Relaxed structures from a DFT study of these cases:
- (cyclopentadienyl)tris(dimethylamido)hafnium adsorbed on α-cristobalite SiO2(101) with 4.9 single silanols per nm²
- the reaction O-H* + HfCp(NMe2)3 → O-Hf(C5H5)(NMe2)2* + HNMe2 (HfCp(NMe2)3 = (cyclopentadienyl)tris(dimethylamido)hafnium) on α-cristobalite SiO2(101) with 4.9 single silanols per nm²
- the reaction O-H* + HfCp(NMe2)3 → O-Hf(NMe2)3* + CpH (with further changes of bonds; HfCp(NMe2)3 = (cyclopentadienyl)tris(dimethylamido)hafnium) on α-cristobalite SiO2(101) with 4.9 single silanols per nm²

They can include metastable forms and reference structures, such as a clean host or a free molecule. Learned potentials proposed many of the starting structures, and made any amorphous part.

A slab (C11H39HfN3O64Si32), relaxed in r2SCAN+rVV10 with the first 40 atoms held:
150
Lattice="12.8567 0 0 -2.0524 12.6918 0 0 0 30" pbc="T T F"
H 7.08 2.814 6
H 3.353 5.987 6
H -0.375 9.16 6
H 8.755 12.333 6
H 1.73 0.184 6.474
H 10.859 3.357 6.474
H 7.132 6.53 6.474
H 3.405 9.703 6.474
O 5.86 1.102 7.332
O 2.133 4.275 7.332
O 11.262 7.448 7.332
O 7.535 10.621 7.332
Si 6.589 2.542 7.355
Si 2.862 5.715 7.355
Si -0.866 8.888 7.355
Si 8.264 12.061 7.355
Si 2.254 0.294 7.843
O 9.266 0.518 7.774
Si 11.383 3.467 7.843
O 5.539 3.691 7.774
Si 7.656 6.64 7.843
O 1.812 6.864 7.774
Si 3.929 9.813 7.843
O 10.942 10.037 7.774
O 0 2.816 7.898
O 9.129 5.989 7.898
O 5.402 9.162 7.898
O 1.675 12.335 7.898
Si 5.232 0.017 8.345
O 2.383 1.84 8.29
Si 1.505 3.19 8.345
O 11.512 5.013 8.29
Si 10.634 6.363 8.345
O 7.785 8.186 8.29
Si 6.907 9.536 8.345
O 4.058 11.358 8.29
O 7.806 2.577 8.414
O 4.078 5.75 8.414
O 0.351 8.923 8.414
O 9.48 12.096 8.414
Si 9.101 1.718 8.846
O 10.407 2.671 8.867
Si 5.378 4.895 8.851
O 6.683 5.846 8.865
Si 1.648 8.064 8.851
O 2.953 9.016 8.865
Si 10.781 11.24 8.855
O -0.774 12.196 8.863
O 5.254 0.654 9.827
O 1.554 3.809 9.834
O 10.633 6.992 9.832
O 6.958 10.174 9.822
O 8.869 1.134 10.333
O 1.432 7.481 10.343
O 5.185 4.34 10.355
O 10.605 10.685 10.362
O 5.548 8.468 11.231
Si 4.636 0.376 11.288
O 0.095 2.165 11.275
Si 0.92 3.559 11.291
O 9.295 5.313 11.339
Si 10.04 6.753 11.312
Si 6.314 9.895 11.268
O 1.822 11.639 11.26
O -0.082 4.774 11.635
O 5.258 11.07 11.6
O 3.61 1.564 11.668
O 9.009 7.935 11.689
Si 9.412 1.284 11.844
Si 5.712 4.514 11.876
Si 1.987 7.651 11.854
Si -1.745 10.877 11.89
O 10.888 0.652 11.973
O 7.18 3.862 12.04
O 3.464 7.018 11.981
O -0.273 10.246 12.091
O 9.534 2.836 12.287
O 5.839 6.064 12.319
Si 4.982 7.432 12.344
O 2.113 9.211 12.257
O -1.633 12.435 12.312
O 5.824 0.383 12.385
Si 12.395 1.095 12.36
O 2.079 3.531 12.417
Si 8.715 4.23 12.386
O 11.256 6.795 12.374
O 7.471 9.923 12.392
Si 1.274 10.589 12.372
O 8.412 0.479 12.832
Si 3.427 2.716 12.797
O 4.686 3.725 12.839
Si -0.309 5.909 12.768
Si 8.808 9.1 12.806
O 10.075 10.097 12.848
Si 5.073 12.18 12.766
O 0.992 6.862 12.857
O 5.164 8.078 13.827
O 12.511 1.706 13.862
O 8.928 4.895 13.859
O 1.452 11.227 13.858
H -0.421 2.658 13.988
H 4.92 9.004 13.956
O -0.597 5.169 14.192
H 2.36 11.284 14.183
O 4.795 11.429 14.162
O 3.341 2.081 14.287
O 8.647 8.502 14.301
H 2.725 1.353 14.41
H 6.425 1.786 14.364
H 11.349 5.271 14.492
H 7.872 7.953 14.456
H 8.625 4.368 14.611
H 9.074 1.876 14.851
H 5.28 11.712 15.039
H 7.562 11.06 15.149
C 6.906 2.255 15.209
C 8.304 2.318 15.461
H 9.857 0.058 15.61
H 4.999 0.111 15.733
C 7.45 11.784 15.967
H 5.792 9.773 16.119
C 6.244 2.961 16.238
H 5.174 3.089 16.315
N 6.054 11.854 16.416
C 8.499 3.065 16.647
H 2.163 11.561 16.722
C 2.479 12.613 16.705
H 3.626 0.543 16.753
H 8.113 11.46 16.78
C 5.658 10.529 16.904
H 9.451 3.268 17.115
C 7.224 3.452 17.132
H 4.609 10.529 17.207
Hf 7.277 0.914 17.291
N 5.447 0.223 17.792
H 6.269 10.21 17.759
H 7.03 4.02 18.029
C 4.808 0.076 19.08
N 8.179 1.129 19.089
H 3.922 0.721 19.164
H 2.418 11.733 19.243
H 5.638 11.766 19.248
H 8.783 3.12 19.361
C 6.191 12.543 19.787
H 5.496 0.342 19.883
C 8.845 2.154 19.857
H 7.226 12.194 19.904
H 9.907 1.916 20.011
H 5.746 12.616 20.789
H 8.391 2.257 20.853

A slab (C11H39HfN3O64Si32), relaxed in r2SCAN+rVV10 with the first 40 atoms held:
150
Lattice="12.8567 0 0 -2.0524 12.6918 0 0 0 30" pbc="T T F"
H 7.08 2.814 6
H 3.353 5.987 6
H -0.375 9.16 6
H 8.755 12.333 6
H 1.73 0.184 6.474
H 10.859 3.357 6.474
H 7.132 6.53 6.474
H 3.405 9.703 6.474
O 5.86 1.102 7.332
O 2.133 4.275 7.332
O 11.262 7.448 7.332
O 7.535 10.621 7.332
Si 6.589 2.542 7.355
Si 2.862 5.715 7.355
Si -0.866 8.888 7.355
Si 8.264 12.061 7.355
Si 2.254 0.294 7.843
O 9.266 0.518 7.774
Si 11.383 3.467 7.843
O 5.539 3.691 7.774
Si 7.656 6.64 7.843
O 1.812 6.864 7.774
Si 3.929 9.813 7.843
O 10.942 10.037 7.774
O 0 2.816 7.898
O 9.129 5.989 7.898
O 5.402 9.162 7.898
O 1.675 12.335 7.898
Si 5.232 0.017 8.345
O 2.383 1.84 8.29
Si 1.505 3.19 8.345
O 11.512 5.013 8.29
Si 10.634 6.363 8.345
O 7.785 8.186 8.29
Si 6.907 9.536 8.345
O 4.058 11.358 8.29
O 7.806 2.577 8.414
O 4.078 5.75 8.414
O 0.351 8.923 8.414
O 9.48 12.096 8.414
Si 9.11 1.721 8.848
Si 10.774 11.237 8.848
O 10.408 2.679 8.863
Si 5.379 4.893 8.855
O 6.68 5.849 8.863
Si 1.65 8.065 8.854
O 2.952 9.022 8.864
O -0.774 12.186 8.867
O 5.22 0.622 9.849
O 1.532 3.839 9.817
O 10.664 7.01 9.821
O 6.942 10.182 9.819
O 8.947 1.139 10.343
O 10.516 10.657 10.331
O 5.207 4.323 10.358
O 1.466 7.49 10.354
O 0.146 2.125 11.237
O 9.212 5.342 11.229
O 5.477 8.522 11.221
Si 4.61 0.414 11.333
Si 0.882 3.568 11.263
Si 10.001 6.755 11.263
Si 6.272 9.932 11.259
O 1.745 11.704 11.367
O -0.17 4.748 11.604
O 8.98 7.954 11.61
O 5.262 11.142 11.597
O 3.625 1.639 11.703
Si 11.048 10.825 11.848
Si 9.445 1.363 11.868
Si 5.697 4.548 11.888
Si 1.941 7.676 11.893
O -0.349 10.149 11.965
O 10.916 0.75 12.119
O 7.163 3.921 12.14
O 3.425 7.089 12.125
O 9.558 2.931 12.23
O 5.823 6.118 12.246
O -1.638 12.379 12.249
O 2.026 9.236 12.309
O 5.805 0.415 12.423
Si 12.473 1.087 12.372
O 2.047 3.628 12.376
Si 8.713 4.297 12.368
O 11.165 6.762 12.388
Si 4.969 7.482 12.363
O 7.432 9.941 12.386
Si 1.151 10.592 12.375
Si -0.382 5.881 12.743
O 8.388 0.597 12.812
Si 3.371 2.804 12.808
O 0.903 6.86 12.83
Si 8.743 9.074 12.757
O 10.023 10.062 12.843
Si 5.093 12.261 12.758
O 4.65 3.795 12.859
O -0.143 1.755 13.836
O 8.945 4.967 13.837
O 5.177 8.178 13.822
O 1.212 11.258 13.857
H 0.763 1.724 14.177
H 9.852 4.922 14.171
O -0.746 5.176 14.166
H 6.078 8.172 14.174
O 8.389 8.357 14.175
O 4.95 11.557 14.209
O 2.98 2.215 14.263
H 8.744 7.474 14.329
H 4.935 10.597 14.301
H -0.325 4.333 14.368
H 8.099 11.854 14.501
H 0.937 10.719 14.602
H 10.001 1.599 14.718
H 6.579 2.026 14.694
H 3.666 1.826 14.829
H 4.785 0.034 14.962
C 6.134 1.687 15.619
C 7.881 11.796 15.579
H 3.622 9.011 15.74
C 5.167 0.657 15.757
C 9.724 1.467 15.774
H 2.9 10.625 15.754
H 7.406 10.827 15.767
N 9.082 0.197 16.005
H 9.074 2.296 16.057
H 8.846 11.802 16.109
H 10.659 1.561 16.349
C 3.438 9.899 16.364
C 6.424 2.182 16.91
N 4.67 10.468 16.874
Hf 5.243 12.461 16.89
H 5.662 8.601 16.974
C 4.869 0.521 17.138
H 7.122 2.971 17.147
H 2.771 9.576 17.183
C 5.399 9.455 17.617
H 2.133 12.497 17.571
C 5.647 1.461 17.846
H 6.32 9.865 18.032
H 9.99 0.43 18.425
H 4.802 9.051 18.451
N 6.011 12.391 18.779
H 5.658 1.6 18.916
C 9.349 0.148 19.26
H 4.2 11.614 19.515
H 7.805 12.048 19.832
H 9.259 1.016 19.934
C 5.165 11.98 19.879
H 5.627 11.164 20.454
H 7.023 0.111 20.586

A slab (C11H39HfN3O64Si32), relaxed in r2SCAN+rVV10 with the first 40 atoms held:
150
Lattice="12.8567 0 0 -2.0524 12.6918 0 0 0 30" pbc="T T F"
H 7.08 2.814 6
H 3.353 5.987 6
H -0.375 9.16 6
H 8.755 12.333 6
H 1.73 0.184 6.474
H 10.859 3.357 6.474
H 7.132 6.53 6.474
H 3.405 9.703 6.474
O 5.86 1.102 7.332
O 2.133 4.275 7.332
O 11.262 7.448 7.332
O 7.535 10.621 7.332
Si 6.589 2.542 7.355
Si 2.862 5.715 7.355
Si -0.866 8.888 7.355
Si 8.264 12.061 7.355
Si 2.254 0.294 7.843
O 9.266 0.518 7.774
Si 11.383 3.467 7.843
O 5.539 3.691 7.774
Si 7.656 6.64 7.843
O 1.812 6.864 7.774
Si 3.929 9.813 7.843
O 10.942 10.037 7.774
O 0 2.816 7.898
O 9.129 5.989 7.898
O 5.402 9.162 7.898
O 1.675 12.335 7.898
Si 5.232 0.017 8.345
O 2.383 1.84 8.29
Si 1.505 3.19 8.345
O 11.512 5.013 8.29
Si 10.634 6.363 8.345
O 7.785 8.186 8.29
Si 6.907 9.536 8.345
O 4.058 11.358 8.29
O 7.806 2.577 8.414
O 4.078 5.75 8.414
O 0.351 8.923 8.414
O 9.48 12.096 8.414
Si 9.1 1.719 8.848
Si 5.374 4.894 8.847
O 10.407 2.669 8.868
O 6.682 5.843 8.864
Si 1.651 8.065 8.855
O 2.954 9.021 8.863
Si 10.779 11.242 8.862
O -0.77 12.189 8.863
O 5.267 0.653 9.824
O 1.551 3.794 9.837
O 10.681 6.967 9.841
O 6.947 10.175 9.825
O 8.848 1.146 10.338
O 5.137 4.33 10.337
O 1.468 7.507 10.36
O 10.58 10.727 10.385
O 0.073 2.131 11.248
O 5.506 8.474 11.211
O 1.762 11.664 11.225
Si 4.595 0.393 11.261
Si 0.887 3.533 11.283
O 9.208 5.315 11.264
Si 10.037 6.707 11.294
Si 6.283 9.894 11.262
O 3.579 1.593 11.604
O -0.117 4.761 11.589
O 9.027 7.93 11.61
O 5.252 11.086 11.612
Si 9.353 1.32 11.86
Si 5.649 4.513 11.859
Si 1.936 7.704 11.9
Si 11.038 10.913 11.932
O 10.823 0.691 12.027
O 7.113 3.855 12.006
O 3.42 7.111 12.136
O -0.337 10.313 12.148
O 9.466 2.876 12.295
O 5.796 6.072 12.269
O 2.028 9.268 12.303
O 5.756 0.389 12.388
Si 12.332 1.158 12.407
O 2.033 3.526 12.424
Si 8.634 4.262 12.351
O 11.181 6.688 12.434
Si 4.973 7.457 12.362
O 7.438 9.897 12.395
Si 1.214 10.658 12.379
O -1.744 12.455 12.416
Si 5.014 12.213 12.749
O 8.335 0.523 12.845
Si 3.382 2.703 12.775
O 4.614 3.75 12.828
Si -0.327 5.846 12.775
O 0.898 6.904 12.839
Si 8.766 9.041 12.752
O 10.014 10.064 12.859
O 12.405 1.991 13.779
O 8.782 5.001 13.795
O 5.209 8.173 13.814
O 1.424 11.38 13.831
H -0.403 4.098 14.118
H 6.115 8.124 14.15
H 3.192 1.014 14.211
O 3.279 1.975 14.217
O -0.478 5.064 14.187
O 8.43 8.293 14.164
H 4.924 10.548 14.234
H 2.331 11.383 14.167
O 4.687 11.482 14.172
H 8.762 7.391 14.257
H 9.826 2.222 14.533
H 8.91 4.449 14.577
H 12.427 1.619 14.751
H 8.358 12.386 14.798
H 1.332 0.191 15.135
H 8.825 10.721 15.152
H 7.118 11.207 15.235
C 8.146 11.528 15.45
C 9.582 2.441 15.56
H 1.43 2.575 15.795
H 10.842 11.863 15.772
C 0.67 0.031 15.995
H 7.947 1.002 16.024
H 11.014 4.087 16.034
N -0.143 1.221 16.256
C 8.6 1.797 16.352
C 10.23 3.421 16.364
C 0.733 2.345 16.609
H 0.149 3.243 16.82
N 8.328 11.865 16.851
H -0.743 12.468 16.852
Hf 10.833 1.098 17.227
H 1.331 2.117 17.502
H 8.683 9.891 17.497
C 8.66 2.358 17.648
H 6.991 10.401 17.578
C 9.658 3.363 17.651
C 8.027 10.746 17.714
H 8.049 2.067 18.49
H 9.945 3.972 18.496
H 10.624 12.391 18.608
H 8.157 11.026 18.76
N 11.193 1.082 19.216
C 12.322 0.208 19.512
H 0.313 0.766 19.933
H 9.832 2.328 20.207
H 9.991 12.118 20.232
C 10.699 1.706 20.419
H 11.466 2.336 20.892
H 10.4 0.952 21.162

A slab (C11H39HfN3O64Si32), relaxed in r2SCAN+rVV10 with the first 40 atoms held:
150
Lattice="12.8567 0 0 -2.0524 12.6918 0 0 0 30" pbc="T T F"
H 7.08 2.814 6
H 3.353 5.987 6
H -0.375 9.16 6
H 8.755 12.333 6
H 1.73 0.184 6.474
H 10.859 3.357 6.474
H 7.132 6.53 6.474
H 3.405 9.703 6.474
O 5.86 1.102 7.332
O 2.133 4.275 7.332
O 11.262 7.448 7.332
O 7.535 10.621 7.332
Si 6.589 2.542 7.355
Si 2.862 5.715 7.355
Si -0.866 8.888 7.355
Si 8.264 12.061 7.355
Si 2.254 0.294 7.843
O 9.266 0.518 7.774
Si 11.383 3.467 7.843
O 5.539 3.691 7.774
Si 7.656 6.64 7.843
O 1.812 6.864 7.774
Si 3.929 9.813 7.843
O 10.942 10.037 7.774
O 0 2.816 7.898
O 9.129 5.989 7.898
O 5.402 9.162 7.898
O 1.675 12.335 7.898
Si 5.232 0.017 8.345
O 2.383 1.84 8.29
Si 1.505 3.19 8.345
O 11.512 5.013 8.29
Si 10.634 6.363 8.345
O 7.785 8.186 8.29
Si 6.907 9.536 8.345
O 4.058 11.358 8.29
O 7.806 2.577 8.414
O 4.078 5.75 8.414
O 0.351 8.923 8.414
O 9.48 12.096 8.414
Si 5.376 4.889 8.849
Si 10.782 11.239 8.849
Si 9.107 1.719 8.851
O 10.407 2.676 8.863
O 6.678 5.846 8.864
Si 1.652 8.065 8.853
O 2.952 9.023 8.863
O -0.775 12.197 8.863
O 5.251 0.688 9.807
O 1.516 3.842 9.822
O 10.654 6.993 9.827
O 6.89 10.176 9.833
O 8.94 1.129 10.347
O 5.175 4.275 10.329
O 10.608 10.665 10.349
O 1.479 7.488 10.354
Si 4.565 0.461 11.24
O 1.731 11.735 11.221
O 0.023 2.248 11.268
Si 0.84 3.647 11.268
O 9.154 5.434 11.324
Si 9.973 6.827 11.277
O 5.445 8.58 11.328
Si 6.256 9.983 11.307
O 9 8.085 11.539
O 3.54 1.667 11.564
O -0.148 4.877 11.602
O 5.267 11.213 11.668
Si 9.402 1.406 11.875
Si 5.662 4.511 11.855
Si 1.952 7.732 11.886
Si 11.08 10.921 11.875
O 7.124 3.884 12.105
O 10.859 0.776 12.186
O 9.541 2.982 12.168
O 5.789 6.088 12.157
O 3.409 7.109 12.172
O 2.075 9.307 12.214
O -0.307 10.318 12.157
O -1.656 12.498 12.203
O 5.721 0.495 12.364
Si 12.408 1.169 12.384
O 2 3.646 12.397
Si 8.653 4.316 12.39
O 11.144 6.854 12.395
Si 4.968 7.456 12.398
O 7.443 9.998 12.406
Si 1.25 10.683 12.361
Si 3.323 2.776 12.727
O 8.329 0.681 12.843
O 4.6 3.762 12.825
Si -0.391 5.996 12.751
O 0.877 6.995 12.848
Si 8.778 9.139 12.751
O 10.021 10.18 12.846
Si 5.007 12.376 12.771
O 1.514 11.349 13.827
O -0.192 1.789 13.873
O 8.787 4.859 13.909
O 5.249 7.978 13.912
O 2.969 2.031 14.136
O 8.533 8.27 14.08
H 2.426 11.312 14.149
H 0.736 1.795 14.153
H 9.657 5.165 14.191
O -0.726 5.286 14.178
H 6.159 7.839 14.206
O 4.618 11.776 14.229
H 3.392 1.181 14.303
H -0.36 4.411 14.34
H -0.907 9.448 14.424
H 8.611 11.93 14.366
H 5.332 11.525 14.831
H -1.075 11.85 14.865
H 8.718 8.47 15.033
H 6.808 10.052 14.994
C 8.114 11.822 15.318
H 11.151 8.298 15.493
C -1.135 9.228 15.471
C 7.152 10.839 15.65
C -1.168 11.575 15.925
H -0.179 9.054 15.986
H 7.351 6.806 16.149
N 10.987 10.315 16.095
H -0.15 11.52 16.335
H 6.506 8.349 16.377
H -1.686 12.39 16.44
H 11.053 0.766 16.534
C 8.327 12.616 16.466
H 9.762 6.64 16.782
C 7.276 7.698 16.787
N 8.554 8.385 16.88
C 6.744 11.052 16.996
Hf 9.208 10.338 17.058
C 9.55 7.48 17.457
H 6.026 10.458 17.542
C 7.473 12.147 17.499
H 10.494 7.998 17.647
H 6.938 7.361 17.776
H 9.202 7.069 18.414
H 7.407 12.554 18.496
H -1.005 10.748 18.694
N 9.795 10.486 19.01
C -1.723 10.702 19.514
H 7.834 10.196 19.722
C 8.84 10.406 20.095
H -1.649 11.639 20.088
H -1.413 9.889 20.189
H 8.793 11.341 20.676
H 9.1 9.601 20.799

A slab (C11H39HfN3O64Si32), relaxed in r2SCAN+rVV10 with the first 40 atoms held:
150
Lattice="12.8567 0 0 -2.0524 12.6918 0 0 0 30" pbc="T T F"
H 7.08 2.814 6
H 3.353 5.987 6
H -0.375 9.16 6
H 8.755 12.333 6
H 1.73 0.184 6.474
H 10.859 3.357 6.474
H 7.132 6.53 6.474
H 3.405 9.703 6.474
O 5.86 1.102 7.332
O 2.133 4.275 7.332
O 11.262 7.448 7.332
O 7.535 10.621 7.332
Si 6.589 2.542 7.355
Si 2.862 5.715 7.355
Si -0.866 8.888 7.355
Si 8.264 12.061 7.355
Si 2.254 0.294 7.843
O 9.266 0.518 7.774
Si 11.383 3.467 7.843
O 5.539 3.691 7.774
Si 7.656 6.64 7.843
O 1.812 6.864 7.774
Si 3.929 9.813 7.843
O 10.942 10.037 7.774
O 0 2.816 7.898
O 9.129 5.989 7.898
O 5.402 9.162 7.898
O 1.675 12.335 7.898
Si 5.232 0.017 8.345
O 2.383 1.84 8.29
Si 1.505 3.19 8.345
O 11.512 5.013 8.29
Si 10.634 6.363 8.345
O 7.785 8.186 8.29
Si 6.907 9.536 8.345
O 4.058 11.358 8.29
O 7.806 2.577 8.414
O 4.078 5.75 8.414
O 0.351 8.923 8.414
O 9.48 12.096 8.414
Si 9.11 1.721 8.848
Si 10.774 11.237 8.848
O 10.408 2.68 8.863
Si 5.379 4.892 8.855
O 6.68 5.849 8.863
Si 1.65 8.065 8.854
O 2.951 9.022 8.864
O -0.774 12.186 8.867
O 5.22 0.621 9.849
O 1.533 3.84 9.817
O 10.664 7.01 9.821
O 6.94 10.183 9.82
O 8.948 1.138 10.342
O 10.517 10.657 10.331
O 5.207 4.322 10.358
O 1.466 7.489 10.354
O 0.147 2.126 11.236
O 9.212 5.344 11.23
O 5.478 8.521 11.222
Si 4.611 0.414 11.333
Si 0.883 3.568 11.263
Si 10.001 6.756 11.263
Si 6.273 9.932 11.26
O 1.745 11.704 11.368
O -0.169 4.748 11.603
O 8.981 7.955 11.611
O 5.262 11.14 11.602
O 3.626 1.639 11.703
Si 11.049 10.825 11.847
Si 9.448 1.363 11.866
Si 5.698 4.547 11.888
Si 1.942 7.675 11.892
O -0.348 10.148 11.964
O 10.918 0.75 12.118
O 7.164 3.92 12.14
O 3.426 7.087 12.123
O 9.561 2.932 12.226
O 5.824 6.117 12.245
O -1.636 12.379 12.247
O 2.027 9.235 12.307
O 5.806 0.415 12.425
Si 12.475 1.087 12.371
O 2.048 3.629 12.376
Si 8.713 4.296 12.367
O 11.166 6.762 12.387
Si 4.97 7.481 12.362
O 7.433 9.942 12.386
Si 1.152 10.59 12.375
Si -0.381 5.881 12.743
O 8.39 0.599 12.81
Si 3.372 2.805 12.808
O 0.904 6.86 12.83
Si 8.744 9.076 12.758
O 10.024 10.063 12.843
Si 5.095 12.263 12.759
O 4.65 3.795 12.859
O -0.14 1.755 13.835
O 8.945 4.964 13.837
O 5.176 8.175 13.822
O 1.212 11.254 13.858
H 0.765 1.723 14.176
H 9.852 4.919 14.171
O -0.745 5.176 14.166
H 6.077 8.171 14.176
O 8.39 8.36 14.177
O 4.957 11.565 14.215
O 2.981 2.215 14.263
H 8.748 7.479 14.334
H 4.932 10.606 14.315
H -0.324 4.334 14.369
H 8.122 11.866 14.511
H 0.944 10.711 14.603
H 10.012 1.609 14.696
H 6.563 2.028 14.694
H 3.666 1.823 14.828
H 4.775 0.031 14.968
C 6.127 1.682 15.622
C 7.895 11.821 15.588
C 9.717 1.494 15.748
H 3.611 8.996 15.729
C 5.164 0.65 15.763
H 2.894 10.612 15.759
H 7.427 10.851 15.784
N 9.083 0.221 15.991
H 9.052 2.321 16.004
H 8.856 11.842 16.127
H 10.64 1.608 16.339
C 3.44 9.883 16.358
N 4.682 10.448 16.848
C 6.431 2.168 16.912
H 5.675 8.579 16.926
Hf 5.249 12.447 16.866
C 4.882 0.502 17.146
H 7.131 2.955 17.148
H 2.785 9.561 17.186
C 5.422 9.432 17.576
H 2.152 12.474 17.581
C 5.666 1.439 17.852
H 6.349 9.84 17.979
H 9.984 0.455 18.406
H 4.837 9.025 18.417
N 6.025 12.36 18.751
H 5.689 1.57 18.923
C 9.347 0.157 19.238
H 4.235 11.531 19.482
C 5.189 11.923 19.848
H 7.823 12.074 19.816
H 9.228 1.024 19.908
H 5.672 11.119 20.424
H 7.024 0.047 20.557

A slab (C11H39HfN3O64Si32), relaxed in r2SCAN+rVV10 with the first 40 atoms held:
150
Lattice="12.8567 0 0 -2.0524 12.6918 0 0 0 30" pbc="T T F"
H 7.08 2.814 6
H 3.353 5.987 6
H -0.375 9.16 6
H 8.755 12.333 6
H 1.73 0.184 6.474
H 10.859 3.357 6.474
H 7.132 6.53 6.474
H 3.405 9.703 6.474
O 5.86 1.102 7.332
O 2.133 4.275 7.332
O 11.262 7.448 7.332
O 7.535 10.621 7.332
Si 6.589 2.542 7.355
Si 2.862 5.715 7.355
Si -0.866 8.888 7.355
Si 8.264 12.061 7.355
Si 2.254 0.294 7.843
O 9.266 0.518 7.774
Si 11.383 3.467 7.843
O 5.539 3.691 7.774
Si 7.656 6.64 7.843
O 1.812 6.864 7.774
Si 3.929 9.813 7.843
O 10.942 10.037 7.774
O 0 2.816 7.898
O 9.129 5.989 7.898
O 5.402 9.162 7.898
O 1.675 12.335 7.898
Si 5.232 0.017 8.345
O 2.383 1.84 8.29
Si 1.505 3.19 8.345
O 11.512 5.013 8.29
Si 10.634 6.363 8.345
O 7.785 8.186 8.29
Si 6.907 9.536 8.345
O 4.058 11.358 8.29
O 7.806 2.577 8.414
O 4.078 5.75 8.414
O 0.351 8.923 8.414
O 9.48 12.096 8.414
Si 9.103 1.72 8.846
Si 5.375 4.89 8.849
O 10.408 2.673 8.866
O 6.68 5.844 8.866
Si 1.653 8.066 8.853
O 2.954 9.022 8.863
Si 10.782 11.238 8.855
O -0.775 12.196 8.863
O 5.266 0.684 9.806
O 1.515 3.818 9.834
O 10.666 6.99 9.83
O 6.91 10.172 9.83
O 8.893 1.144 10.34
O 5.158 4.293 10.333
O 1.478 7.495 10.353
O 10.614 10.669 10.36
Si 4.607 0.419 11.245
O 1.783 11.688 11.208
O 0.082 2.195 11.317
Si 0.881 3.604 11.301
O 9.219 5.356 11.29
Si 10.025 6.762 11.288
O 5.541 8.498 11.31
Si 6.281 9.937 11.298
O 3.567 1.606 11.587
O -0.114 4.825 11.65
O 9.016 7.98 11.614
O 5.248 11.125 11.654
Si 9.398 1.341 11.86
Si 5.678 4.483 11.853
Si 1.989 7.713 11.877
Si -1.751 10.886 11.892
O 7.149 3.836 12.027
O 10.862 0.703 12.066
O 3.449 7.072 12.104
O -0.273 10.288 12.139
O 5.823 6.042 12.228
O 2.116 9.282 12.238
O 9.529 2.903 12.265
O -1.65 12.453 12.268
O 5.776 0.454 12.354
Si 12.386 1.114 12.391
O 2.063 3.599 12.408
Si 8.67 4.27 12.352
O 11.186 6.776 12.409
Si 4.995 7.422 12.398
O 7.478 9.984 12.389
Si 1.281 10.654 12.358
O 8.366 0.571 12.837
Si 3.373 2.717 12.75
O 4.656 3.702 12.837
Si -0.32 5.962 12.794
O 0.936 6.97 12.848
Si 8.787 9.11 12.752
O 10.066 10.097 12.849
Si 5.027 12.273 12.782
O 8.864 4.98 13.811
O 1.532 11.356 13.813
O 12.443 1.724 13.898
O 5.172 7.997 13.903
H 2.44 11.292 14.147
H 3.267 1.022 14.197
H 0.446 2 14.233
O 3.107 1.974 14.175
H 6.076 8.17 14.193
O 8.443 8.395 14.177
O 4.685 11.647 14.218
O -0.463 5.314 14.272
H 8.832 7.527 14.329
H 6.735 1.973 14.417
H 11.605 4.785 14.419
H 8.635 4.435 14.575
H 9.394 1.827 14.851
H 7.427 10.956 15.049
H 5.248 11.838 15.053
C 7.271 2.394 15.256
C 8.674 2.324 15.48
H 7.907 12.581 15.55
H 5.183 0.339 15.796
C 7.454 11.653 15.897
H 5.52 9.872 16.078
C 6.698 3.151 16.304
H 5.648 3.379 16.413
N 6.109 11.877 16.432
C 8.96 3.036 16.667
H 8.117 11.216 16.656
C 4.692 0.3 16.775
H 3.894 1.057 16.778
C 5.57 10.596 16.902
H 2.165 12.003 16.857
H 9.937 3.148 17.113
C 7.738 3.537 17.182
Hf 7.541 1.002 17.318
H 4.561 10.726 17.296
H 6.199 10.158 17.688
N 5.65 0.519 17.845
H 7.616 4.111 18.088
C 5.01 0.504 19.142
N 8.471 1.113 19.113
H 4.222 1.269 19.21
H 5.742 11.803 19.259
H 2.482 12.225 19.341
H 9.28 3.031 19.387
C 6.366 12.521 19.801
H 5.737 0.698 19.931
C 9.238 2.063 19.883
H 7.364 12.077 19.911
H 10.269 1.715 20.039
H 5.933 12.628 20.806
H 8.796 2.213 20.878
